Calculated properties

PET-MAD-S 1.6 (machine-learned potential) predicts that Ga2Al3P5 (I-4m2) (remark: without LO-TO splitting) has an ω<sub>max</sub>(Γ) of 482 cm⁻¹. SevenNet-0 (machine-learned potential) gives Ni2CuIn (P4/mmm) (remark: without LO-TO splitting) an ω<sub>max</sub>(Γ) of 233 cm⁻¹. PBEsol predicts that C40 VSi<sub>2</sub> (P6<sub>2</sub>22, no. 180) ([11-20]–[1-100] shear strain: +1.5%) (remark: without LO-TO splitting) has an ω<sub>max</sub>(Γ) of 428 cm⁻¹. PET-OMAD-S (machine-learned potential) predicts that orthorhombic LaAlO<sub>3</sub> (Imma, no. 74) (same cell size and shape as YAlO<sub>3</sub>) (remark: without LO-TO splitting) has an ω<sub>max</sub>(Γ) of 840 cm⁻¹.